{"compound": "ScIn2GaN4", "space_group": "P3m1", "system": "under 7.5 GPa pressure", "method": "GW (G0W0@PBE)", "computed smallest direct gap [eV]": 1.644}
{"compound": "HfZr6RuN8", "space_group": "P2/m", "method": "DFT (r2SCAN)", "computed band gap [eV]": 0.0}
{"compound": "WZrGe2", "space_group": "P4/mmm", "system": "at 5 GPa", "method": "DFT (r2SCAN)", "density of states within about 0.2 eV of the Fermi level [states/eV per atom]": 0.619, "mean Fermi velocity [10⁵ m/s]": 4.568}
{"compound": "Hg2SSe", "space_group": "P-4m2", "method": "DFT (PBE)", "lowest optical phonon at the zone centre (negative if imaginary) [cm⁻¹]": 20.87}
{"compound": "In3Ga2Al3N8", "space_group": "P3m1", "system": "+2.4% uniaxial strain along [11-20], other dimensions held", "method": "DFT (PBE)", "energy relative to the unstrained cell [meV/atom]": 5.803, "uniaxial stress, positive in tension [GPa]": 5.966}
{"compound": "In3Se2S", "system": "freestanding sheet", "method": "HSE06@PBE", "computed band gap [eV]": 2.2}
{"compound": "PbSiGe2", "space_group": "P-4m2", "method": "revPBE", "density of states within about 0.4 eV of the Fermi level [states/eV per atom]": 0.112}
{"compound": "InOH", "space_group": "Fddd", "method": "DFT (PBE)", "volume [Å³/atom]": 12}
{"compound": "GdNi2Ga10", "space_group": "Cmcm", "method": "PBE+U", "lattice constant a [Å]": 8.974, "lattice constant b [Å]": 10.07, "lattice constant c [Å]": 9.646}
{"compound": "Pb2SSe", "space_group": "P4/mmm", "method": "PET-OMat-S (machine-learned potential)", "volume [Å³/atom]": 29}
{"compound": "LuFe6Ge3Si3", "space_group": "P-6m2", "system": "under uniaxial strain of +2.4% in the [0001] direction, other dimensions fixed", "method": "vdW-DF-C09", "magnetic moment [μB/atom]": 0.6}
{"compound": "ZnSiN2", "space_group": "P3m1", "system": "-1% [0001] uniaxial strain", "method": "DFT (PBE)", "volume [Å³/atom]": 11}
{"compound": "cubic Cs3Sb", "space_group": "Fm-3m", "method": "PET-OMat-S (machine-learned potential)", "volume [Å³/atom]": 51}
{"compound": "TiCo2Al", "space_group": "P4/mmm", "method": "DFT (PBE)", "volume [Å³/atom]": 12}
{"compound": "CdZnSnO4", "space_group": "Imma", "system": "under uniaxial strain of -4.5% in the [100] direction, other dimensions fixed", "method": "MACE-MPA-0 (machine-learned potential)", "energy relative to the unstrained cell [meV/atom]": 14.60, "uniaxial stress, positive in tension [GPa]": -8.095}
{"compound": "SrTiO3", "space_group": "I4/mcm", "system": "on the lattice of SrHfO3", "method": "DFT (PBE)", "mean distance to the nearest neighbour [Å]": 2.225, "mean distance from the Ti site to its 6 nearest neighbours [Å]": 2.061}
{"compound": "MgGe2ZrO5", "space_group": "P3m1", "system": "+1.5% isotropic strain within the (0001) plane", "method": "HSE06@PBE", "computed smallest direct gap [eV]": 2.634}
{"compound": "ZrTiO4", "space_group": "P21212", "method": "rigid-ion Morse (force field)", "volume [Å³/atom]": 12}
{"compound": "half-Heusler NbRuSb", "space_group": "F-43m", "method": "PET-OMat-S+D3(BJ) (machine-learned potential)", "longitudinal speed of sound in a polycrystal [km/s]": 5.527, "transverse speed of sound in a polycrystal [km/s]": 2.712, "elastic Debye temperature [K]": 338.4}
{"compound": "PbGeTi2O6", "space_group": "P4/mmm", "system": "under 5 GPa pressure", "method": "DFT (PBEsol)", "volume [Å³/atom]": 11}
{"compound": "PtCoGeSi", "space_group": "Pmc21", "method": "DFT (PBE)", "lattice constant a [Å]": 3.476, "lattice constant b [Å]": 6.131, "lattice constant c [Å]": 5.373, "density [g/cm³]": 10.29, "mean distance to the nearest neighbour [Å]": 2.334, "shortest distance from Ge to its first shell of neighbours [Å]": 2.354}
{"compound": "RuMoN2", "space_group": "P-3m1", "method": "rSCAN", "density of states within about 0.2 eV of the Fermi level [states/eV per atom]": 0.794, "mean Fermi velocity [10⁵ m/s]": 3.762}
{"compound": "HfSi4C5", "space_group": "Cm", "method": "GLLB-SC", "hole mass (harmonic mean over directions) [m_e]": 0.959}
{"compound": "Ta2V3C5", "space_group": "P-6m2", "system": "lattice fixed to that of Ta2Nb3C5", "method": "DFT (PBEsol)", "mean distance to the nearest neighbour [Å]": 2.237, "mean distance from the V site to its 6 nearest neighbours [Å]": 2.220}